{"compound": "gas-phase reaction MoCp2 + SiH3OH → MoH(OSiH3)Cp2", "system": "second reactant: a molecular model of a lone silanol, in its smallest model; surface modeled: silica", "method": "transition-state theory with Eckart tunneling on r²SCAN-D4//ωB97X-D3(BJ)", "remark": "not checked against measurements; needs a change of spin, so may be far slower", "log10 k (k in cm³ molecule⁻¹ s⁻¹, 100 °C, singlet path, high-pressure limit)": -18.0, "log10 k (k in cm³ molecule⁻¹ s⁻¹, 200 °C, singlet path, high-pressure limit)": -17.5, "log10 k (k in cm³ molecule⁻¹ s⁻¹, 300 °C, singlet path, high-pressure limit)": -17.1, "log10 k (k in cm³ molecule⁻¹ s⁻¹, 400 °C, singlet path, high-pressure limit)": -16.8}
{"compound": "amorphous In-Ga-O with In:Ga = 3:1", "system": "O atom (neighbours In at 2.04 Å (which has 4 O), In at 2.11 Å (6 O), In at 2.15 Å (5 O); 3.33 Å from the defect) at an O vacancy (charge +1; the missing O was bonded to 4 In; nearest metals In at 2.0 Å, In at 2.3 Å, In at 2.6 Å, In at 3.4 Å and In at 3.9 Å)", "method": "HSE06 on r²SCAN geometries", "remark": "not checked against measurements; a learned potential made the glass; it may ionize in a larger cell; this form is never the stable one in HSE06", "¹⁷O isotropic hyperfine coupling constant [MHz]": -37.2, "principal value of A(¹⁷O) with the smallest magnitude [MHz]": -27.1, "intermediate-magnitude principal value of the ¹⁷O hyperfine tensor [MHz]": -27.7, "principal value of A(¹⁷O) with the largest magnitude [MHz]": -56.8}
{"compound": "Hf_Pt defect 2.3 Å below the Pt(111) surface", "method": "r²SCAN+rVV10 on rescaled rev-vdW-DF2 geometries", "remark": "the same calculation in rev-vdW-DF2 missed its lab check on pure metals", "energy to replace one platinum atom with hafnium using the elemental solids as reservoirs [eV]": -5.37, "E_segr from a like site at 4.6 Å depth to this site (negative if exothermic) [eV]": -0.45}
{"compound": "Cl at the Σ17 (530)[001] symmetric tilt grain boundary in bcc Mo", "system": "substituting for Mo, 1.15 solute atoms per nm²", "method": "PBEsol + Landauer transport", "remark": "the same calculation in r2SCAN missed its lab check on pure metals' clean boundaries; may not be converged", "added area-specific resistance vs. the undoped boundary [fΩ m²]": 0.041, "areal resistance [fΩ m²]": 0.852, "mean probability of electron backscattering at the interface [%]": 51.3, "conductance per area from the Landauer formula [×10¹⁵ S/m²]": 0.6020}
{"compound": "Al(N(CH3)2)Br2(ads) on Al3Ti(110) with outermost Al layer", "method": "rev-vdW-DF2", "nearest surface Ti distance from adsorbate Al [Å]": 2.76, "shortest Al-Al bond length at the adsorbate/surface interface [Å]": 2.81, "nearest surface Al distance from adsorbate Br [Å]": 2.54, "nearest surface Al distance from adsorbate N [Å]": 2.01, "length of the longest Al-Br bond within the adsorbed species [Å]": 2.59, "Al–N bond length in the adsorbate [Å]": 2.00}
{"compound": "clean AlAs (110)", "system": "reaction Te (adatom) + As (top layer) → Te (top layer) + As (adatom) (an adatom's exchange into the top layer), 1.36 nm² cell", "method": "transition-state theory on HSE06-D3(BJ)//r²SCAN+rVV10", "remark": "not checked against measurements; a spin crossing wasn't calculated; its electronic state is in doubt", "log10 k (k in s⁻¹) at 400 °C": 4.2, "log10 k (k in s⁻¹) at 550 °C": 5.8, "log10 k (k in s⁻¹) at 700 °C": 6.9}
{"compound": "proton bound to O at the 180° domain wall on (100) in tetragonal BaTiO3", "system": "with a and b clamped to SrTiO3, charge +1, defect at (0.5, 0.5, 0) of the non-polar parent's cell, one defect per 65 Å² of wall", "method": "r²SCAN on r²SCAN+rVV10 geometries", "remark": "not checked against measurements; uncorrected for its images' field, which can attract the wall", "defect-to-DW binding energy (positive means attraction) [eV]": 0.030, "absolute energy difference between the two domains [eV]": 0.000}
{"compound": "pair of (001) TiN electrodes separated by amorphous HfO2 and amorphous SiO2 (stack enriched in O by 1.7 atoms/nm²)", "system": "O atom (bonded to 2 Hf at 2.09 to 2.31 Å, 1 Ti at 2.19 Å and 1 La at 2.34 Å; bonded to the added La; 2.1 Å into the amorphous HfO2 from the electrode's outer plane) at La on Hf's site (2.9 Å into the amorphous HfO2 from the electrode's outer plane) in a stack", "method": "r²SCAN ΔSCF", "remark": "atoms' shifts narrowly missed their lab check; one small model of the interface; includes a wider rearrangement of the stack; the shift's zero is unsure by a few tenths of an eV", "O 1s XPS chemical shift from the mean binding energy 3–5.5 Å from the metal electrode in defect-free amorphous HfO2 [eV]": -0.75}
{"compound": "reaction AlH(Cp)* → AlH* + (Cp)* on Al-terminated θ-CuAl2(001)", "method": "harmonic transition-state theory on rev-vdW-DF2", "remark": "this method missed its lab check on barriers", "base-10 logarithm of the forward reaction rate constant in s⁻¹ at 200 °C": 9.7, "base-10 logarithm of the forward reaction rate constant in s⁻¹ at 300 °C": 10.1, "base-10 logarithm of the forward reaction rate constant in s⁻¹ at 400 °C": 10.5, "lg(k_rev/s⁻¹) at 300 °C, site-normalised, unit coverages": 8.6}
{"compound": "NiAs-type CuSn", "method": "RPBE", "a-axis length [Å]": 4.240, "length of lattice vector c [Å]": 5.140, "experimental value": "a = 4.198, c = 5.096 Å (NiAs type, 298 K)"}
{"compound": "aqueous Si–O scission in a Si(OH)2F-OSi(OH)3 cluster used to model SiO2 (H2O as the attacking species, F⁻ as the assisting anion)", "system": "3 further explicit waters, etchant at 1 mol/L, associative path", "method": "ωB97M-V/C-PCM//B3LYP-D4", "remark": "this method missed its lab check", "Gibbs free energy of the reactant complex relative to the separated reactants at 25 °C [kJ mol⁻¹]": -17.6, "free energy of intermediate 1 (adduct) at 25 °C with respect to the separated reactants [kJ mol⁻¹]": 13.7, "ΔG of TS2 vs. separated reactants (H transfer, 25 °C) [kJ mol⁻¹]": 30.8, "G(INT2, adduct) − G(separated reactants) at 25 °C [kJ mol⁻¹]": 20.5, "relative Gibbs energy of TS3 (Si-O scission and H transfer, 25 °C, separated reactants = 0) [kJ mol⁻¹]": 35.3, "Gibbs free energy of the product complex relative to the separated reactants at 25 °C [kJ mol⁻¹]": -0.3}
{"compound": "amorphous multicomponent oxide with In, Ga and Zn cations in a mole ratio of 2:1:1", "system": "O atom (neighbours In at 2.08 Å (which has 5 O), In at 2.16 Å (6 O), In at 2.19 Å (6 O); 2.93 Å from the defect) at an O vacancy holding one H (charge -1; as H on metal; the missing O was bonded to 1 In and 2 Ga; nearest metals Ga at 1.8 Å, In at 2.1 Å, Ga at 2.7 Å, In at 3.2 Å and Zn at 3.3 Å)", "method": "r2SCAN", "remark": "such values missed their lab check; a learned potential made the glass; it may ionize in a larger cell; metals trap two of the electrons, and in HSE06 such forms are almost never as stable as charge +1; includes a lasting rearrangement of the glass; the sign means little, as η is near 1", "electric quadrupole coupling constant C_Q of the O-17 nucleus [MHz]": 5.44, "η (EFG)": 0.99}
{"compound": "F-covered Cu(110) at a coverage of 11.2 F atoms/nm², starting from the clean surface", "system": "reaction HF(g) → F(surface) + 1/2 H2(g), 0.72 nm² cell", "method": "RPBE//r²SCAN+rVV10", "remark": "r2SCAN+rVV10 missed its lab check; a rebuilt layer, which a real surface needn't reach", "average reaction energy from zero to this coverage [eV]": 0.22}
{"compound": "bare Si(100) in the p(2×2) buckled-dimer reconstruction", "system": "Si atom (bonded to 3 C and Cl) of intact adsorbed SiMe3Cl, coverage 0.85 per nm²", "method": "HSE06 ΔSCF on r²SCAN+rVV10 geometries", "remark": "not checked against measurements; at best metastable, as a reacted form is lower; less sure, as electrons probably drifted into a level that the hole pulls down", "Si 2p3/2 core-level shift with respect to Si bound to 3 C and Cl in gaseous trimethylchlorosilane [eV]": 0.07}
{"compound": "NiSi2/ZnO/NiSi2 stack in short circuit ((0001)-oriented wurtzite film, Si-terminated (111) electrodes)", "system": "8 cation planes thick, fluorite-type NiSi2 strained to fit the film, abrupt single-domain model", "method": "r²SCAN+rVV10", "remark": "not checked against measurements; carriers spilled into the film in r2SCAN+rVV10, so barriers and fields reflect a pinned band edge, not the interface", "Ez in the film (+z along the out-of-plane polarization) [MV/cm]": 4.0}
{"compound": "interstitial H near the SiO2/4H-SiC interfaces on both polar faces", "system": "4.1 Å into the amorphous SiO2 from interface 2, the C face, (000-1), of 4H-SiC against SiO2, bonded to 1 O at charge +1, bonded to 1 Si at charge -1", "method": "TASK", "remark": "one site in one model; the same calculation in HSE06 missed its lab check", "Et − Ev (+1/-1), 4H-SiC [eV]": 2.55}
{"compound": "a-TiO2 with an OH site density of 4.1 sites/nm²", "system": "reaction O-H* + HfCl4 → O-HfCl3* + HCl at a full inhibitor layer of 3-hexyne (bound by hexyne + H* → C6H11*; 2.7 per nm²), 1.46 nm² cell, gas at 10 Pa", "method": "transition-state theory on r²SCAN+rVV10", "remark": "not checked against measurements; a higher saddle may lie on the way; an unconfirmed saddle; one patch of a glass that a learned potential made; the rate leaves out the wait in a deeper state, so may be far too fast; with estimated vibrations", "Arrhenius activation energy referenced to the adsorbed state at 250 °C [eV]": 0.94, "log10 of the prefactor of the reaction from the adsorbed state in s⁻¹ at 250 °C": 13.1, "decadic logarithm of the rate coefficient in s⁻¹ for reaction out of the adsorbed state at 250 °C": 4.0, "base-10 logarithm of the reverse rate coefficient in s⁻¹ at 250 °C": 12.7, "log10 of the reaction probability at 250 °C": 0.0}
{"compound": "α-quartz silica", "space_group": "P3_221, #154", "system": "pair made of an Al substitutional on Si and a Ge substitutional on Si, charge 0, spin 1/2, about C1 symmetry, nucleus: O with 1 Ge at 1.80 Å and 1 Al at 1.84 Å, with the most spin", "method": "HSE06", "remark": "HSE06, which gave the structure, may spread the hole too far", "a_iso(¹⁷O) [MHz]": -44.1, "¹⁷O anisotropic hfi parameter (A∥ − a)/2 [MHz]": -115, "eQV_zz/h at the ¹⁷O nucleus [MHz]": -11.3, "quadrupole asymmetry parameter": 0.84, "atomic spin population (Voronoi partitioning) [electrons]": 0.757, "l = 0 projected spin population in the atom's PAW sphere [electrons]": 0.011}
{"compound": "aniline adsorbed on Ru(0001), with a full layer of H in fcc hollows", "system": "coverage 0.99 per nm², intact", "method": "r²SCAN+rVV10", "E_def,surf [eV]": 0.01, "adsorbate preparation energy [eV]": 0.01, "adsorbate-surface interaction energy E_int at the adsorbed geometry [eV]": -0.84, "E_ads,nl (nonlocal dispersion part of the adsorption energy) [eV]": -0.53}
{"compound": "amorphous multicomponent oxide with In, Ga and Zn cations in a mole ratio of 5:1:3", "system": "Zn atom (bonded to 4 O; 3.24 Å from the defect) at interstitial H (charge -1; as a hydroxyl; nearest metals In at 2.4 Å, In at 2.6 Å, In at 2.6 Å, Ga at 2.7 Å and In at 3.0 Å)", "method": "r2SCAN", "remark": "such values missed their lab check; a learned potential made the glass; the structure isn't a minimum in HSE06; it may ionize in a larger cell; metals trap two of the electrons, and in HSE06 such forms are almost never as stable as charge +1", "zinc-67 quadrupolar coupling C_Q [MHz]": 17.5, "η (EFG)": 0.73}
{"compound": "Si dangling bond back-bonded to two Si and one O near the interface of the HfO2/SiO2/Si(001) stack", "system": "0.5 Å into the Si from interface 4, the lower (001) face of Si against SiO2, total charge 0, reaction: Si-H + H2O → Si-OH + H2", "method": "r2SCAN", "remark": "one path at one site in one model; more than one step, with one saddle converged; not checked against measurements", "forward activation energy [eV]": 2.41}
{"compound": "atomic F adsorbed on Si-terminated ZrSi2(021) (axes c < a < b)", "method": "rev-vdW-DF2", "ΔZPE_ads [eV]": 0.05, "net atoms-in-molecules (AIM) charge of the adsorbate [e]": -0.86, "adsorbate-induced work function change, one adsorbate per 0.92 nm² [eV]": -0.03, "wavenumber of the stiffest harmonic adsorbate mode [1/cm]": 472}
{"compound": "disilicon dinitride oxide", "space_group": "Cmc2_1, #36", "system": "Ge substitutional on Si, charge 0, atom: O with 1 Si at 1.62 Å and 1 Ge at 1.75 Å, 1.8 Å from the defect", "method": "r2SCAN", "O Bader charge q (ground state) [e]": -1.48, "change in O Bader charge relative to the perfect crystal [e]": 0.17}
{"compound": "amorphous InGaZnO4 of low density (5.24 g/cm³)", "system": "metal atom (of those within 4 Å) whose 1s level changes most at interstitial H (charge +1)", "method": "HSE06 ΔSCF on r²SCAN geometries", "remark": "not checked against measurements; a learned potential made the glass; without the cell's charged background, about 0.2 eV higher per unit of positive charge; some sites include a lasting rearrangement of the glass", "In 3d core-level shift (CLS) averaged over 6 In sites and referenced to the mean In binding energy in the defect-free film [eV]": 0.26, "ΔEB(In 3d) relative to the In average in the defect-free film (minimum of 6 In sites) [eV]": -0.11, "In 3d BE shift vs. the defect-free film's In mean (highest of 6 sites occupied by In) [eV]": 0.76, "Zn 2p core-level shift (CLS) averaged over 14 Zn sites and referenced to the mean Zn binding energy in the defect-free film [eV]": 0.39, "ΔEB(Zn 2p) relative to the Zn average in the defect-free film (minimum of 14 Zn sites) [eV]": -0.10, "Zn 2p BE shift vs. the defect-free film's Zn mean (highest of 14 sites occupied by Zn) [eV]": 1.08}
{"compound": "gaseous ZrCl3(OSiH3)", "method": "PBE0-D3(BJ)", "dipole moment μ [D]": 2.15, "energy of the highest occupied molecular orbital [eV]": -9.39, "calculated ε_LUMO − ε_HOMO [eV]": 7.29, "ZPVE [kJ mol⁻¹]": 86.2, "absolute entropy at 298 K (standard state) [J/(mol K)]": 429, "wavenumber of the strongest IR-active mode in the harmonic approximation [1/cm]": 946}
{"compound": "gaseous CH3SO2CH2", "method": "ωB97M-V//ωB97X-D3(BJ)", "remark": "not checked against measurements", "adiabatic ionisation potential (AIP) for forming the rearranged cation [eV]": 7.47}
{"compound": "gas-phase dipolar dissociation e⁻ + Mo(N2) → N2⁺ + Mo⁻ + e⁻", "method": "B2GP-PLYP-D3(BJ)//ωB97X-D3(BJ)", "remark": "not checked against measurements", "thermochemical threshold at 0 K [eV]": 15.01}
{"compound": "Ni2PSn", "space_group": "Pnma, #62", "system": "r2SCAN structure, axes b < c < a", "method": "HSE06 + Boltzmann transport with a constant mean free path", "remark": "not checked against measurements", "orbital contribution to the transverse MR ratio (3-axis avg., B·λ = 100 T·nm) [%]": 2.8, "orbital contribution to the transverse MR ratio (3-axis avg., B·λ = 1000 T·nm) [%]": 44, "three-axis-averaged longitudinal orbital magnetoresistance at Bλ = 100 T·nm [%]": 1.2, "three-axis-averaged longitudinal orbital magnetoresistance at Bλ = 1000 T·nm [%]": 15}
{"compound": "the gas-phase dissociation BCl(NEtMe)⁻ → B(NEtMe) + Cl⁻", "method": "ωB97M-V//ωB97X-D3(BJ)", "remark": "not checked against measurements", "reaction energy for dissociation at 0 K [eV]": 0.72}
{"compound": "gas-phase reaction Sn(NMe2)4 + HF → SnF(NMe2)3 + HNMe2", "method": "PBE0-D3(BJ)", "absolute value of the TS imaginary frequency [1/cm]": 232, "breaking F-H bond length in the transition state [Å]": 1.148, "breaking Sn-N bond length in the transition state [Å]": 2.133, "interatomic distance between nitrogen and hydrogen in the transition state, for the bond that forms [Å]": 1.255, "interatomic distance between tin and fluorine in the transition state, for the bond that forms [Å]": 2.723}
{"compound": "non-polar orthorhombic (Pbcn) HfO2 with La on 6.25% of the cation sites and W on 3.12% of the cation sites", "system": "stress-free, one quasi-random Hf29La2WO64 cell", "method": "r²SCAN+rVV10", "remark": "not checked against measurements", "total energy relative to the ferroelectric orthorhombic phase (Pca21) [meV per formula unit]": 52.0}
{"compound": "S-for-Ni substitution at the fluorite NiSi2 Σ3 (111)[1-10] STGB", "system": "one solute atom per 0.88 nm²", "method": "PBEsol", "remark": "not checked against measurements; the solute relaxes over 1 Å off that site", "energy change on moving the solute from a substitutional site in bulk NiSi2 to the most stable segregation site [eV]": -2.40}